First-principles data

compound & space group & system & functional & strain-induced change in total energy [meV atom⁻¹] & axial stress under uniaxial loading (tensile positive) [GPa] \\
\hline
AgBC4N4 & P-43m, no. 215 & uniaxial strain ε = +0.8% along [001] & r2SCAN & 0.075 & 0.030 \\